DFT results

A neutral vacant Se site (Va_Se) (site 3 of 7) in W4SSe7 (space group Pm) (24-atom simulation cell, with respect to the elemental phases) was studied in r²SCAN+rVV10, where its formation energy equals 3.23 eV.
Within LDA, the α-PbO2-type tin dioxide(001) surface (space group Pbcn) (slab thickness = 7.9 Å) is found to have an ionisation energy of 7.46 eV. When SnO2 (P42/mnm) is measured, the ionisation energy is 8.6 eV.
CsCrAs2Te7 (space group C2) was studied in PW91 (remark: doubtful: the gap is so narrow that the bands may be inverted), where its CBM effective mass equals 0.26 mₑ.
Within rev-vdW-DF2, the scheelite-type PWO(001) surface (slab thickness = 9.0 Å) (remark: doubtful: it includes the strain energy of another functional's geometry) is found to have a surface energy σ of 0.46 J m-2.
A neutral vacant Sc site (Va_Sc) in ScAlCS (space group Pmm2) (32-atom simulation cell, with respect to the elemental phases) was studied in PET-OMat-S (machine-learned potential), where its formation energy equals 5.79 eV.
Within r²SCANh, P replacing Se (P_Se) (site 2 of 3) in Hf2ZrSe6 (space group P-3m1) (dopant: P, 4.17%) is found to have a calculated largest gap near E_F of 0.474 eV and a calculated energy gap between occupied and unoccupied states of 0.000 eV.
Within HSE06@PBE, the (100) surface of HfSiO4 (space group I-4m2) (5.6 Å film) is found to have a calculated E_g^dir of 5.272 eV.
Within PBE, the (100) surface of ZrTiGeSi3 (space group C2) (4.4 Å film) is found to have a surface energy σ of 1.36 J m-2.
A two-dimensional crystal of MgSn5O6 (space group Pmm2) (1 layer thick) was studied in rVV10 (remark: doubtful: it relaxed to a cell whose proportions differ from the given one's by over 8%), where its hole effective mass (harmonic mean over directions) equals 5.661 mₑ.
Within PET-OMat-S (machine-learned potential), the (010) surface of NiCuAl2 (space group Cm) (7.3 Å film) is found to have a surface energy σ of 1.70 J m-2.
Within PBE, a two-dimensional crystal of vanadium(III) oxybromide is found to have a net magnetization of 0.67 Bohr magnetons per atom.
Within r²SCAN, TiCrTa2O8 (space group Imm2) is found to have a mean interatomic distance between titanium and its 6 nearest neighbouring atoms of 2.030 Å.
Within PBE+D3(BJ), Zn replacing In (Zn_In) in InGaSe2 (space group P-3m1) (1/8 substitution) (remark: doubtful: the moment doesn't fit the electron count, so bands are partly filled on this k-mesh) is found to have a net spin magnetisation per cell of 0.554 μB and a maximum local spin moment of 0.030 μB.
lithium nitrate (space group R-3c) was studied in HSE06, where its calculated band gap equals 5.28 eV.
Within PET-OMat-S (machine-learned potential), the (010) surface of Hf2TiC3 (space group Cmmm) (13.5 Å film) is found to have a surface energy σ of 1.67 J m-2.
The (110) surface of AgCdSb (space group F-43m) (6.9 Å film) was studied in PBEsol, where its E_vac − E_F equals 4.57 eV.